Simulation summary

Compound, Symmetry, System, Functional, Remark, Enthalpy of formation [eV per atom], observed
La6ZnSnC2, P4/mmm, -, DFT-PBEsol, -, -0.3, -
SnHgNP, P-6m2, -, DFT (LDA), doubtful: it includes the strain energy of another functional's geometry, 1.1, -
Ni3PtGe2Si2, Pm, -, DFT-r2SCAN, doubtful: it includes the strain energy of another functional's geometry, -0.4, -
SnPb4SeTe4, P4mm, -, DFT (LDA), doubtful: it includes the strain energy of another functional's geometry, -0.1, -
HfSrO3, P4/mbm, -, DFT-PBEsol, -, -3.5, HfSrO3 (Pnma): formation enthalpy = -3.6969 eV/atom (298 K)
As2Sb2S3Te3, Cm, -, PET-OMat-S+D3(BJ) (machine-learned potential), -, -0.1, -
NbBGe2, R3m, -, DFT-PBEsol, -, 0.1, -
WNBr, P-6m2, -, DFT-r2SCAN, doubtful: it includes the strain energy of another functional's geometry, 0.3, -
In2Cu2Se3S, C2, -, SevenNet-l3i5+D3(BJ) (machine-learned potential), -, -0.4, -
BiGa, P6_3/mmc, -, DFT-r2SCAN, doubtful: it includes the strain energy of another functional's geometry, 0.2, -
GaSc2Y2N5, R3m, -, SevenNet-l3i5 (machine-learned potential), -, -1.4, -
NbYO4, P2_1, -, DFT-PBE, doubtful: it includes the strain energy of another functional's geometry, -3.1, -
Ru2KS6, Fd-3m, -, PW91, doubtful: it includes the strain energy of another functional's geometry, -0.1, -
Al4PSb3, Cmmm, -, DFT-PBE, doubtful: it includes the strain energy of another functional's geometry, 0.1, -
TiBaS3, P4mm, -, DFT (LDA), doubtful, -1.8, -
NiMn3N, P-4m2, -, MACE-MPA-0 (machine-learned potential), doubtful, -0.2, -
WMoO6, P4/mmm, -, DFT (LDA), doubtful: it includes the strain energy of another functional's geometry, -2.4, -
ScLu2LaO6, P3m1, -, WC, -, -3.7, -
Ta2S5, I4/mmm, -, DFT-PBE, -, -0.5, -
In3AlP4, P-43m, -, PBE+D3, -, -0.3, -
AlIn4P2Sb3, R3m, -, PET-MAD-S 1.6 (machine-learned potential), -, -0.2, -
SnTaSe2S2, -, two-dimensional structure, DFT (LDA), doubtful: it includes the strain energy of another functional's geometry, -0.5, -
In3Li5O4, Pm, -, DFT-PBEsol, -, -1.3, -
TiSnBa2O6, Fm-3m, -, DFT-r2SCAN, -, -3.0, -